First-principles data

When GaSbP2 (P-4m2) is calculated with PET-OMat-S (machine-learned potential), the lowest optical phonon frequency at Γ (imaginary shown as negative) is 59.28 cm-1.
When PbSn2Si5 (Cm) is calculated with GFN1-xTB (tight binding), the lowest optical phonon frequency at Γ (imaginary shown as negative) is 30.57 cm-1.
We ran DFT-PBE on antifluorite Rb2Te (Fm-3m) and found that its lowest optical phonon frequency at Γ (imaginary shown as negative) is 68.84 cm-1.
We ran revPBE on a nanosheet of SnSe2 (isotropic in-plane strain of +2.4%) and found that its lowest optical phonon frequency at Γ (imaginary shown as negative) is 102.0 cm-1.
We ran PET-MAD-S 1.6 (machine-learned potential) on NbSiCSn (P3m1) and found that its lowest optical phonon frequency at Γ (imaginary shown as negative) is -86.06 cm-1.
We ran MACE-MPA-0 (machine-learned potential) on CuRhTi2 (P4/mmm) and found that its lowest optical phonon frequency at Γ (imaginary shown as negative) is 96.86 cm-1.
We ran Stillinger-Weber (force field) on Hg2SeTe (R3m) and found that its lowest optical phonon frequency at Γ (imaginary shown as negative) is 41.23 cm-1.
We ran DFT-PBEsol on galena (PbS) (Fm-3m) (-1.5% uniaxial strain along [001]) and found that its lowest optical phonon frequency at Γ (imaginary shown as negative) is 69.76 cm-1.
We ran SevenNet-l3i5 (machine-learned potential) on Ca2ZrHfO6 (P4/mmm) and found that its lowest optical phonon frequency at Γ (imaginary shown as negative) is -215.8 cm-1.
When FeRuSc2O6 (C2/m) is calculated with SevenNet-l3i5 (machine-learned potential), the lowest optical phonon frequency at Γ (imaginary shown as negative) is -248.7 cm-1.
We ran GFN1-xTB (tight binding) on hcp Pd (biaxially strained by -1% in the (10-10) plane) and found that its lowest optical phonon frequency at Γ (imaginary shown as negative) is 56.12 cm-1.
When GaIn3P4 (Cm) (lattice fixed to that of In3GaAs4) is calculated with DFT-PBE, the lowest optical phonon frequency at Γ (imaginary shown as negative) is 58.85 cm-1.